Computed values

H-Si(100) surface (2×1, 1 H on each dimer atom), etch step (*O)(*Si)(*SiH)SiF + HF(g) + H2O(g) → (*Si)(*SiH)SiF2···*OH + H2O(g) (HF adding across the Si-O back bond, with H2O as the proton's relay; O inserted in one of its back bonds), 1.18 nm² cell by r2SCAN+rVV10 => transition-state shift in the cell's outward dipole moment, referenced to the surface before the step 0.39 e Å, Hirshfeld charge on the reacting Si atom at the transition state 0.31 e, Hirshfeld charge on the reacting F atom at the transition state -0.20 e, outward surface dipole change per cell from before to after the step, with any gas-phase product removed -0.04 e Å
β-Si3N4(0001) with 6.0 NH2 and 6.0 NH per nm², etch step (*N)2(*NH)Ge(NH2) + HCl(g) → (*N)2(*NH)GeCl + NH3(g) (HCl replacing NH2; Ge in place of the reacting Si atom), 1.50 nm² cell by r2SCAN+rVV10 => outward surface dipole change per cell from before to after the step, with any gas-phase product removed -0.24 e Å
non-crystalline SiO2 with free OH at an areal density of 1.4 nm⁻², etch step (*O)SiF3 + HF(g) → *OH + SiF4(g) (HF breaking the last Si-O back bond, with a neighbouring group of the surface as the proton's relay; once the site has reacted with 2 HF), at the Si that starts bonded to F at 1.56, F at 1.57, F at 1.58 and O at 1.59 Å, whose 1.59 Å bond breaks, 1.45 nm² cell by r2SCAN+rVV10 (remark: one patch of a glass that a learned potential made; one site of one small amorphous model; the surface is metastable, as it has a lower form) => outward surface dipole change per cell from before to after the step, with any gas-phase product removed 0.57 e Å
pristine amorphous InGaZnO4, reaction AlCl3 → AlCl2* + Cl* (dissociative adsorption), 1.16 nm² cell by r2SCAN+rVV10 (remark: one patch of a glass that a learned potential made) => change in the cell's outward dipole (with the products adsorbed, from the surface before the step) -0.32 e Å
Ge(111), with one H on each top Ge atom, etch step (*Ge)GeH3 + H(g) → *Ge• + GeH4(g) (H• breaking the last Ge-Ge back bond; once the site has reacted with 2 H2), 1.25 nm² cell by r2SCAN+rVV10 (remark: may include the relief of strain in an etched pit) => outward surface dipole change per cell from before to after the step, with any gas-phase product removed 0.03 e Å
(2×1) Si0.5Ge0.5(100) with one hydrogen atom chemisorbed on each atom of the surface dimers, etch step (*Ge)(*GeH)(*Si)SiH + H2O2(g) → (*Ge)(*GeH)SiH(OH) + *Si(OH) (H2O2 breaking the Si-Si back bond), at the Si that starts bonded to H at 1.49, Si at 2.36, Ge at 2.40 and Ge at 2.45 Å, whose 2.36 Å bond breaks, 1.22 nm² cell by r2SCAN+rVV10 (remark: one random arrangement of the alloy) => outward surface dipole change per cell from before to after the step, with any gas-phase product removed 0.16 e Å
otherwise clean GaN(11-20), reaction OH* → O* + H* (decomposition of an adsorbed fragment; the group's H moves to a surface N atom that is three or more bonds from its site, and its O atom bonds to a surface Ga atom that is two bonds from its site) at two bonded surface atoms (Ga-OH and N-H), 1.14 nm² cell by r2SCAN+rVV10 => Δμz per cell at the TS relative to the surface before reaction (z along the outward normal) 0.00 e Å, change in the cell's outward dipole (with the products adsorbed, from the surface before the step) 0.04 e Å
clean (100) facet of MgO, etch step SF4(g) → F (on 1 Mg) + SF3 (on 2 Mg and 1 O) (SF4 breaking its S-F bond), 1.41 nm² cell by r2SCAN+rVV10 (remark: the saddle covers only a later part of the step) => transition-state shift in the cell's outward dipole moment, referenced to the surface before the step -0.75 e Å